CaZrTiPt2 in I-4m2 / r2SCAN / near-Fermi-level density of states (DOS, window half-width ≈ 0.2 eV) 0.522 states/eV per atom / Drude plasma energy ħω_p averaged over directions 3.162 eV / in-plane Drude plasma frequency 2.857 eV / Drude ħω_p (c-axis component) 3.697 eV / bulk resistivity × MFP, directional mean 20.95 10⁻¹⁶ Ω m² / bulk resistivity × MFP, basal plane 27.18 10⁻¹⁶ Ω m²